[PBE] chromatite (CaCrO4), (001)-plane biaxial strain: +0.75% (remark: doubtful): directional harmonic mean hole mass ⟨1/m_h*⟩⁻¹ = 5.182 mₑ
[rSCAN] C7 Si6 Ti1 in R3m: directional harmonic mean hole mass ⟨1/m_h*⟩⁻¹ = 0.779 mₑ
[PBEsol] trigonal K2GeF6, -1.5% strain applied along the [0001] axis (remark: doubtful): directional harmonic mean hole mass ⟨1/m_h*⟩⁻¹ = 6.168 mₑ
[r2SCAN] In2GaAlS6 in P-6m2: directional harmonic mean hole mass ⟨1/m_h*⟩⁻¹ = 0.989 mₑ, G_H = 34.00 GPa, polycrystalline Young's modulus (Hill) = 90.05 GPa, elastic stiffness coefficient c11 = 124.9 GPa, elastic stiffness coefficient c12 = 83.39 GPa
[GLLB-SC] ZnN4H8Br2 in C2/m (remark: doubtful): directional harmonic mean hole mass ⟨1/m_h*⟩⁻¹ = 1.321 mₑ
[MS2] Ge5 O6 in P2_1/c: directional harmonic mean hole mass ⟨1/m_h*⟩⁻¹ = 0.912 mₑ
[PBEsol] LuPO4 in P6222: directional harmonic mean hole mass ⟨1/m_h*⟩⁻¹ = 4.441 mₑ
[RPBE+D3] I1 Li1 in P6_3/mmc (remark: doubtful): directional harmonic mean hole mass ⟨1/m_h*⟩⁻¹ = 1.345 mₑ
[revPBE] Li2TaNbO6 in R-3, +1% uniaxial strain along [11-20] (remark: doubtful): directional harmonic mean hole mass ⟨1/m_h*⟩⁻¹ = 1.778 mₑ
[r2SCAN] bixbyite Al2O3 (remark: doubtful): directional harmonic mean hole mass ⟨1/m_h*⟩⁻¹ = 4.058 mₑ
[PBEsol] I2 Li4 Se2 Sr1 in P4/mmm, +2% [110] uniaxial strain, lateral dimensions fixed: directional harmonic mean hole mass ⟨1/m_h*⟩⁻¹ = 0.674 mₑ, elastic strain energy = 1.611 meV/atom, stress along the uniaxial loading direction (positive for tension) = 0.947 GPa
[mBJ] O5 Sb1 Ta1 in Cmcm (remark: doubtful): directional harmonic mean hole mass ⟨1/m_h*⟩⁻¹ = 1.857 mₑ
[optB88-vdW] C2 Hf1 Si1 in R3m (remark: doubtful): directional harmonic mean hole mass ⟨1/m_h*⟩⁻¹ = 1.280 mₑ
[r2SCAN] Hf1 S8 Zr3 in I-42m, pressurized to 1.5 GPa: directional harmonic mean hole mass ⟨1/m_h*⟩⁻¹ = 0.504 mₑ
[RPBE] TaNbO5 in Pmc21, +3% biaxial strain in the (010) plane, other dimensions held (remark: doubtful): directional harmonic mean hole mass ⟨1/m_h*⟩⁻¹ = 4.629 mₑ
[PBE] S7 Se1 W4 in Cm: directional harmonic mean hole mass ⟨1/m_h*⟩⁻¹ = 0.646 mₑ